Crystal  Space group  Theory  Remark  H2O dissociation barrier relative to the adsorbed molecule at the r2SCAN level [eV]  r2SCAN transition-state energy for H2O dissociation [eV]
cubic Zr3SnN(100)  No. 221  DFT (r2SCAN)  on the Zr2N side of (100), O next to Zr, H to N and Zr  0.25  -0.487
rhombohedral ordered Zr0.75Ti0.25N(01-18)  No. 166  DFT (r2SCAN)  on (01−18), O next to Zr, H to N and Zr  0.16  -0.549